Within r2SCAN meta-GGA, the hexagonal SrAuAg(112̄0) surface in No. 187 (slab thickness = 4.7 Å) is found to have an electron work function of 3.85 eV.
Within r2SCAN meta-GGA, a slab model of the (110) surface of Y₃ZnGa₂ (thickness ≈ 10 Å, In substituted for the outermost Ga) is found to have an electron work function of 3.62 eV.
the monoclinic Sc₅Co(100) surface in No. 12 (slab thickness = 5.1 Å) was studied in HSE06 hybrid DFT, where its electron work function equals 3.45 eV.
Within r2SCAN meta-GGA, the (100) surface of CaAuIn in Pnma (7.3 Å film) is found to have an electron work function of 2.80 eV.
Within r2SCAN meta-GGA, the orthorhombic CaGa₂Al(001) surface in No. 62 (slab thickness = 5.6 Å) is found to have an electron work function of 3.77 eV.
the tetragonal Y₂CoAl₄Ge₂(101) surface in No. 139 (slab thickness = 8.0 Å) was studied in DFT-LDA, where its electron work function equals 4.06 eV.
The (11-20) surface of Ba4IrCuZn2 in P-6m2 (6.6 Å film) was studied in DFT (PBEsol), where its electron work function equals 2.62 eV.
Within mBEEF, the tetragonal SrMgAu₅(100) surface in No. 119 (slab thickness = 14.3 Å) is found to have an electron work function of 4.56 eV.